Computed values

We ran GLLB-SC on ZnMg2BN3 in No. 194 (-2.25% biaxial strain in the (0001) plane, other dimensions held) and found that its electron band mass is 0.27 m0.
We ran HSE06 on KRbH2I4 in No. 97 (+3% uniaxial strain along [100]) and found that its V/N is 38.3 A^3/atom.
We ran r2SCAN on KYNb2O6 in I-42m (on the lattice of KLaNb2O6) and found that its N(E) within ~0.2 eV of EF is 0.390 states/eV per atom.
When Al5CoRh2W2 in No. 1 (P1 order) is calculated with r2SCAN, the N(E) within ~0.4 eV of EF is 0.414 states/eV per atom and the energy relative to the C2/m ordering is -0.960 meV per atom.